When NiPd5(110) (P4/mmm) (5.8 Å thick film) is calculated with r2SCAN, the magnetic moment per atom is 0.49 μB/atom.
We ran r²SCAN+SOC on Al4Pu (Imma) (remark: not the ground state) and found that its magnetic moment per atom is 1.04 μB/atom.
When Co2SrPAs (I4mm) is calculated with r2SCAN, the magnetic moment per atom is 0.19 μB/atom.
We ran PBEsol on NiBa2B2O6(100) (C2/m) (12.3 Å thick film) and found that its magnetic moment per atom is 0.18 μB/atom.
When AlCoVTi(110) (F-43m) (8.4 Å thick film) is calculated with r²SCAN+rVV10 (remark: doubtful), the magnetic moment per atom is 0.75 μB/atom.
We ran r2SCAN on a (101) thin film of AgPt4 (~10 Å thick ({531} of the parent cubic lattice), outermost Pt replaced by Ni) and found that its magnetic moment per atom is 0.27 μB/atom.
We ran PBEsol on Al4GaFe7 (P-3m1) and found that its magnetic moment per atom is 1.05 μB/atom.
We ran PBEsol on the (10-10) surface of Ti2Co3Ga (P-3m1) (10.6 Å film) and found that its magnetic moment per atom is 0.10 μB/atom.
When Co6Hf2B(111) (Fm-3m) (8.6 Å thick film) is calculated with r2SCAN, the magnetic moment per atom is 0.53 μB/atom.
When a (10-10) thin film of NiTi6As2 (≈12-Å-thick layer with the outermost Ti substituted by Hf, indices in the ordered crystal's lattice basis) is calculated with HSE06, the magnetic moment per atom is 0.26 μB/atom.
We ran PBEsol on Co4Ir3 (P-1) and found that its magnetic moment per atom is 0.61 μB/atom.
When the (110) facet of trivanadium tetrasulfide (V3S4) (C2/m) (12.2 Å thick film) is calculated with r2SCAN (remark: not the ground state; doubtful), the magnetic moment per atom is 0.50 μB/atom.
When Fe4MoTa(10-10) (P-3m1) (4.0 Å thick film) is calculated with HSE06, the magnetic moment per atom is 1.72 μB/atom.
We ran PBEsol on a (001) film of Sc2N (about 7 Å thick, with Ti for the outermost Sc) and found that its magnetic moment per atom is 0.13 μB/atom.
When RuNaRb2F6(110) (Fm-3m) (12.0 Å thick film) is calculated with r2SCAN, the magnetic moment per atom is 0.10 μB/atom.
We ran PBEsol on the (001) surface of EuHfS3 (Pnma) (12.9 Å film) and found that its magnetic moment per atom is 1.39 μB/atom.
When Ca12EuSr (R-3) is calculated with LDA (VWN), the magnetic moment per atom is 0.55 μB/atom.
When ZnNi2Co2Ti3 (Cm) is calculated with PBEsol, the magnetic moment per atom is 0.04 μB/atom.
We ran r2SCAN on BiMnO4 (I4_1/amd) and found that its magnetic moment per atom is 0.33 μB/atom.
When AlMnSi(001) (P4/nmm) (22.8 Å thick film) is calculated with HSE06, the magnetic moment per atom is 0.99 μB/atom.
When Cu2NiCo(11-20) (P-6m2) (7.4 Å thick film) is calculated with HISS (remark: doubtful: the cells may be in different spin or electronic states, so their differences needn't come from the stated change), the magnetic moment per atom is 0.74 μB/atom.
We ran LDA on a (110) thin film of AgRhTi4 (ca. 8 Å thick, outermost rhodium exchanged for gold) and found that its magnetic moment per atom is 0.23 μB/atom.
When Al3Cr (P6_3/mmc) is calculated with HSE06, the magnetic moment per atom is 0.77 μB/atom.
We ran r2SCAN on Ga3Co4Ge(110) (P4/mmm) (10.0 Å thick film) (remark: doubtful) and found that its magnetic moment per atom is 0.29 μB/atom.
We ran r²SCAN+rVV10 on the (11-20) surface of AuCoO2 (R-3m) (4.3 Å film) and found that its magnetic moment per atom is 0.63 μB/atom.
When Zr2VS4Te2 (Cm) is calculated with GAM, the magnetic moment per atom is 0.15 μB/atom.
We ran r2SCAN on ZnRuMnV(110) (F-43m) (8.3 Å thick film) (remark: doubtful) and found that its magnetic moment per atom is 0.63 μB/atom.
When OsRb2F6 (Fm-3m) is calculated with HSE12, the magnetic moment per atom is 0.22 μB/atom.
We ran optB88-vdW on the (100) surface of TiCo5 (Cmmm) (5.2 Å film) (remark: doubtful) and found that its magnetic moment per atom is 1.06 μB/atom.
We ran PBEsol on AuV8(100) (I4/mmm) (8.9 Å thick film) and found that its magnetic moment per atom is 0.33 μB/atom.
When Rb2NaCrF6 (Fm-3m) is calculated with r2SCAN, the magnetic moment per atom is 0.30 μB/atom.
When CuNi2(001) (I4_1/amd) (15.7 Å thick film) is calculated with HSE06, the magnetic moment per atom is 0.57 μB/atom.